Calculations on the surface step RuCl2(CO)3* + Si* → RuCl(CO)3* + SiCl* on the (0001) face of ruthenium with harmonic transition-state theory on r2SCAN+rVV10//rev-vdW-DF2 (remark: the same calculation in rev-vdW-DF2 missed its lab check on barriers; a ligand is bound by another atom than usual; only an estimate, as no saddle converged; further bonds break past the saddle) yield a log10 kb (s⁻¹ per site, unit coverages) at 300 °C of 3.2.

With r2SCAN+rVV10, we obtain for the band of the wag of CH2 bonded to C and N (mixed with the umbrella of CH3 bonded to C; 5 modes per cell) at the reacting site after the step Si-H* + Hf(NEt2)4 → Si-Hf(NEt2)3* + HNEt2 on hydrogen-terminated silicon (100)-(2×1) with one hydrogen atom at each end of every dimer (1.2 nm² cell) (remark: the product may have lower forms) a lower end of the band's harmonic frequency range of 1356 cm⁻¹ and a highest harmonic frequency in the band of 1399 cm⁻¹.

Calculations on the etch step (*N)SiF3 + CHF3(g) → *N(CHF2) + SiF4(g) (CHF3 breaking the last Si-N back bond; once the site has reacted with 2 HF) on β-Si3N4(0001) surface with 6.0 NH2 groups and 6.0 NH groups per nm² (1.50 nm² cell) with r2SCAN+rVV10 yield a vibrational zero-point correction to ΔE‡ with respect to the pre-reaction adsorption complex of -0.07 eV, a zero-point energy difference, transition state minus isolated reactants of -0.06 eV, a ZPE correction to the reactant adsorption energy of 0.02 eV and a ZPVE term in ΔEr (sep. reactants → sep. products) of 0.00 eV.

Calculations on C on O's site next to Hf on Al's site in α-Al2O3 in R-3c (charge 0, spin 1/2, about C1 symmetry, nucleus: Al with 5 O at 1.87 to 2.06 Å and 1 C at 1.91 Å, 1.91 Å from the atom with the most spin) with r2SCAN on HSE06 geometries yield a quadrupole coupling constant CQ(²⁷Al) of -13.3 MHz and a Voronoi atomic spin population ρ of 0.002 electrons.

Calculations on Tc on the Ge site in rutile GeO2 in P42/mnm, no. 136 (charge 0, spin 3/2, about D2h symmetry, nucleus: O with 2 Ge at 1.86 to 1.89 Å and 1 Tc at 1.97 Å, 1.97 Å from the atom with the most spin, mean of 4 alike) with r2SCAN on HSE06 geometries yield an oxygen-17 quadrupole coupling constant (QCC) of 6.55 MHz and a Voronoi atomic spin population ρ of 0.099 electrons.

With r2SCAN+rVV10, we obtain for initially bare diamond(100), with symmetric dimers (2×1), after adsorbing 7.9 HF per nm² (1.01 nm² cell) (remark: r2SCAN+rVV10's magnetism here may be an artefact; this method missed its lab check on level shifts) a valence band maximum of the slab's upper half relative to vacuum of -6.69 eV and a vacuum-referenced CBM projected on the upper half of the slab of -1.23 eV.

With LAK on r2SCAN geometries, we obtain for an O atom (bonded to 1 In and 2 Zn at 1.91 to 2.11 Å) in non-crystalline In–Ga–Zn oxide with [In]:[Ga]:[Zn] = 2:1:3 (defect-free, quenched sample 7) (remark: such values missed their lab check; a learned potential made the glass) a ¹⁷O quadrupolar coupling constant C_Q of 4.25 MHz.

With LAK on r2SCAN geometries, we obtain for an O atom (bonded to 1 In, 1 Ga and 1 Zn; to 1 In, 1 Ga and 2 Zn without the defect; 2.11 Å from the defect) at an O vacancy (charge +2; the missing O was bonded to 2 In, 1 Ga and 1 Zn; nearest metals Ga at 2.1 Å, In at 2.3 Å, Zn at 2.6 Å, In at 3.1 Å and Zn at 3.3 Å) in non-crystalline In–Ga–Zn oxide with [In]:[Ga]:[Zn] = 1:2:1 (remark: such values missed their lab check; a learned potential made the glass) a ¹⁷O quadrupolar coupling constant C_Q of 3.84 MHz.

With transition-state theory with Eckart tunneling on ωB97M-V//ωB97X-D3(BJ), we obtain for the gas-phase abstraction Ta(CH3)3Cl2 + CH3 → Ta(CH2)(CH3)2Cl2 + CH4 (remark: not checked against measurements) a log₁₀[k∞(100 °C)/(cm³ molec⁻¹ s⁻¹)] of -17.3, a log₁₀[k∞(200 °C)/(cm³ molec⁻¹ s⁻¹)] of -16.4, a log₁₀[k∞(300 °C)/(cm³ molec⁻¹ s⁻¹)] of -15.7 and a log₁₀[k∞(400 °C)/(cm³ molec⁻¹ s⁻¹)] of -15.2.

With r2SCAN meta-GGA, we obtain for an O atom (bonded to 1 In, 1 Ga and 2 Zn; 3.53 Å from the defect) at interstitial H (charge -1; as a hydroxyl; nearest metals Ga at 2.4 Å, Zn at 2.4 Å, Ga at 2.5 Å, Ga at 2.5 Å and In at 2.8 Å) in non-crystalline In–Ga–Zn oxide with [In]:[Ga]:[Zn] = 1:4:1 (remark: not checked against measurements; a learned potential made the glass; metals trap two of the electrons, and in HSE06 such forms are almost never as stable as charge +1; without the cell's charged background, about 0.2 eV higher per unit of positive charge; with the core hole its sign may differ) an initial-state O 1s core-level binding energy shift relative to the O average in the defect-free film of -0.21 eV and an initial-state ΔBE(O 1s) vs. the same atom without the defect of 0.16 eV.

With r2SCAN+rVV10, we obtain for the band of the C-H stretch of CH2 bonded to C and Ga (mixed with the C-H stretch of CH3 bonded to C; the higher in wavenumber of 2 such; one mode per cell) at the reacting site after the step O-H* + GaEt3 → O-GaEt2* + C2H6 on OH-covered monoclinic HfO2(-111) (2.3 terminal OH nm⁻², 2.3 bridging OH nm⁻²) (1.3 nm² cell) (remark: not checked against measurements; the product may have lower forms) an IR intensity per cell with the field normal to the surface of 0.0 km/mol.

With DFT-LDA, we obtain for wurtzite AlN co-doped with Mg (16.7% of cation sites) and Hf (16.7% of cation sites) ((0001) film at -3% biaxial strain, one quasi-random Al32Mg8Hf8N48 cell, uniform polarization reversal through the layered hexagonal structure) (remark: the same calculation in r2SCAN+rVV10 missed its lab check; real films switch at far lower fields) an intrinsic Ec from the steepest slope of the path (forward) of 37.1 MV/cm and an Ec,int from the path's maximum slope, backward direction of 35.9 MV/cm.

With r2SCAN+rVV10+SOC, we obtain for Nb substitutional at the In site of freestanding single-layer InSe (remark: such values missed their lab check) a trap level Et − Ev (-/0) of 2.23 eV, a trap depth Ec − Et (-/0) of -0.19 eV and a defect level ε(0/-1) with respect to the vacuum level of -4.01 eV.

With LAK on r2SCAN geometries, we obtain for an O atom (bonded to 1 In and 3 Zn; 3.07 Å from the defect) at an O vacancy holding one H (charge -1; as H on metal; the missing O was bonded to 2 In and 2 Zn; nearest metals Zn at 1.9 Å, In at 2.1 Å, Zn at 2.7 Å, In at 3.0 Å and Ga at 3.2 Å) in non-crystalline In–Ga–Zn oxide with [In]:[Ga]:[Zn] = 1:1:2 (remark: such values missed their lab check; a learned potential made the glass; metals trap two of the electrons, and in HSE06 such forms are almost never as stable as charge +1) a ¹⁷O quadrupolar coupling constant C_Q of 2.88 MHz.

With LC-ωPBE-D3(BJ)/SMD//B3LYP-D4, we obtain for the cleavage of the Si–N bond of the silicon nitride cluster model Si(NHSiH3)2(NH2)-NH2 by H3PO4 in aqueous solution (3 further explicit waters, etchant at 1 mol/L, associative path) (remark: this method missed its lab check) a Gibbs free energy of the first intermediate (adduct) relative to the separated reactants at 25 °C of -41.9 kJ mol⁻¹, a Gibbs free energy of TS2 (2 H transfers) relative to the separated reactants at 25 °C of -38.7 kJ mol⁻¹, a free energy of intermediate 2 (an adduct) with respect to the isolated reactants at 25 °C of -56.5 kJ mol⁻¹ and a Gibbs free energy of TS3 (Si-N bond cleavage) relative to the separated reactants at 25 °C of -36.9 kJ mol⁻¹.

Calculations on Cd on the Ga site neighboring As on the N site in GaN (in its lowest form at each charge) with DD-r2SCAN (remark: the pair may not be bound; not checked against measurements) yield a lowest of the three principal elastic dipole components, charge -1, Fermi level pinned to the VBM (positive = lattice dilation) of 31.0 eV, an elastic dipole tensor, middle principal component, q = -1, EF at VBM, positive if the defect expands the lattice of 33.1 eV and a P_max(q = -1, EF = E_VBM), largest eigenvalue of the elastic dipole tensor (positive = expansion) of 33.1 eV.